{"compound": "zinc indium gallium oxide ZnInGaO4", "space_group": "R3m, #160", "system": "Al_i, ordered model, charge +3, no free-carrier scattering, 1e20 defects/cm³, averaged over directions", "method": "PBEsol (partly with r²SCAN force constants) + T-matrix and Boltzmann transport", "remark": "the same calculation in r2SCAN missed its lab check on dopants that give free carriers; the defect's scattering is probably a little low; the real, disordered material conducts heat much less well", "lattice thermal conductivity at 300 K (free paths limited by boundaries to 20 nm) [W/(m K)]": 3.96, "lattice thermal conductivity at 300 K (free paths limited by boundaries to 100 nm) [W/(m K)]": 5.95, "lattice thermal conductivity at 300 K (free paths limited by boundaries to 1000 nm) [W/(m K)]": 9.27}
{"compound": "4H-SiC", "space_group": "P63mc, #186", "system": "Ta_C, 4H polytype, quasi-cubic (k) C site, charge +2, 1 unpaired electron, Ta relaxed off the site, no free-carrier scattering, averaged over directions", "method": "r²SCAN + T-matrix and Boltzmann transport", "remark": "this method missed its lab check on dopants that give free carriers; the defect's scattering is probably a little low; leaves out scattering by the defect's spin or reorientation; rough, as it's largely extrapolated to long waves", "lattice thermal conductivity at 300 K (1e21 defects/cm³) [W/(m K)]": 27.8}
{"compound": "alpha-Al2O3", "space_group": "R-3c, #167", "system": "P_i, charge -1, no free-carrier scattering, averaged over directions", "method": "r²SCAN + T-matrix and Boltzmann transport", "remark": "this method missed its lab check on dopants that give free carriers; the defect's scattering is probably a little low", "lattice thermal conductivity at 300 K (1e17 defects/cm³) [W/(m K)]": 39.5, "lattice thermal conductivity at 300 K (1e18 defects/cm³) [W/(m K)]": 39.2, "lattice thermal conductivity at 300 K (1e19 defects/cm³) [W/(m K)]": 36.4, "lattice thermal conductivity at 300 K (1e20 defects/cm³) [W/(m K)]": 24.6, "lattice thermal conductivity at 300 K (1e21 defects/cm³) [W/(m K)]": 10.8}
{"compound": "α-Ga2O3", "space_group": "R-3c, #167", "system": "Ni_i, charge +2, 2 unpaired electrons, no free-carrier scattering, averaged over directions", "method": "HSE06 (partly with r²SCAN force constants) + T-matrix and Boltzmann transport", "remark": "the same calculation in r2SCAN missed its lab check on dopants that give free carriers; the defect's scattering is probably a little low; leaves out scattering by the defect's spin or reorientation", "lattice thermal conductivity at 300 K (1e17 defects/cm³) [W/(m K)]": 14.7, "lattice thermal conductivity at 300 K (1e18 defects/cm³) [W/(m K)]": 14.7, "lattice thermal conductivity at 300 K (1e19 defects/cm³) [W/(m K)]": 14.3, "lattice thermal conductivity at 300 K (1e20 defects/cm³) [W/(m K)]": 12.0, "lattice thermal conductivity at 300 K (1e21 defects/cm³) [W/(m K)]": 6.83}
{"compound": "baddeleyite-type HfO2", "system": "Mn_Hf, charge -2, 5 unpaired electrons, no free-carrier scattering, 1e20 defects/cm³, averaged over directions", "method": "r²SCAN + T-matrix and Boltzmann transport", "remark": "this method missed its lab check on dopants that give free carriers; the defect's scattering is probably a little low; leaves out scattering by the defect's spin or reorientation; the host's anharmonic force constants fit less well than usual", "lattice thermal conductivity at 300 K (free paths limited by boundaries to 20 nm) [W/(m K)]": 4.90, "lattice thermal conductivity at 300 K (free paths limited by boundaries to 100 nm) [W/(m K)]": 7.42, "lattice thermal conductivity at 300 K (free paths limited by boundaries to 1000 nm) [W/(m K)]": 10.2}
{"compound": "ZnTe", "space_group": "F-43m", "system": "P on Zn's site, charge +1, no free-carrier scattering, 1e20 defects/cm³", "method": "PBEsol (partly with r²SCAN force constants) + T-matrix and Boltzmann transport", "remark": "the same calculation in r2SCAN missed its lab check on dopants that give free carriers; the defect's scattering is probably a little low; from a small supercell, whose images affect the defect strongly", "lattice thermal conductivity at 300 K (free paths limited by boundaries to 20 nm) [W/(m K)]": 2.20, "lattice thermal conductivity at 300 K (free paths limited by boundaries to 100 nm) [W/(m K)]": 3.82, "lattice thermal conductivity at 300 K (free paths limited by boundaries to 1000 nm) [W/(m K)]": 5.79}
{"compound": "cubic In2O3", "system": "Co_In, S6-symmetric In site, charge +1, 1 unpaired electron, no free-carrier scattering", "method": "PBEsol (partly with r²SCAN force constants) + T-matrix and Boltzmann transport", "remark": "the same calculation in r2SCAN missed its lab check on dopants that give free carriers; the defect's scattering is probably a little low; leaves out scattering by the defect's spin or reorientation; the change in the bonds probably reaches beyond the atoms calculated; sensitive to a small gap between the defect's levels", "lattice thermal conductivity at 300 K (1e17 defects/cm³) [W/(m K)]": 12.8, "lattice thermal conductivity at 300 K (1e18 defects/cm³) [W/(m K)]": 12.8, "lattice thermal conductivity at 300 K (1e19 defects/cm³) [W/(m K)]": 12.7, "lattice thermal conductivity at 300 K (1e20 defects/cm³) [W/(m K)]": 12.0, "lattice thermal conductivity at 300 K (1e21 defects/cm³) [W/(m K)]": 9.05}
{"compound": "wurtzite AlN", "space_group": "P63mc, #186", "system": "As_i, neutral, 1 unpaired electron, 1e20 defects/cm³, averaged over directions", "method": "PBEsol (partly with r²SCAN force constants) + T-matrix and Boltzmann transport", "remark": "the same calculation in r2SCAN missed its lab check; leaves out scattering by the defect's spin or reorientation", "lattice thermal conductivity at 300 K (with only the defect's force-constant change, as if it had no mass) [W/(m K)]": 115}
{"compound": "wurtzite GaN", "space_group": "P63mc", "system": "Pb on Ga's site, charge -1, no free-carrier scattering, averaged over directions", "method": "PBEsol (partly with r²SCAN force constants) + T-matrix and Boltzmann transport", "remark": "the same calculation in r2SCAN missed its lab check on dopants that give free carriers; the defect's scattering is probably a little low; rough, as it's largely extrapolated to long waves", "lattice thermal conductivity at 300 K (1e21 defects/cm³) [W/(m K)]": 21.0}
{"compound": "zinc-blende AlP", "space_group": "F-43m, #216", "system": "B_i, charge +1, no free-carrier scattering, 1e20 defects/cm³", "method": "HSE06 (partly with r²SCAN force constants) + T-matrix and Boltzmann transport", "remark": "the same calculation in r2SCAN missed its lab check on dopants that give free carriers; the defect's scattering is probably a little low; from a small supercell, whose images affect the defect strongly", "lattice thermal conductivity at 300 K (with only the defect's force-constant change, as if it had no mass) [W/(m K)]": 49.0}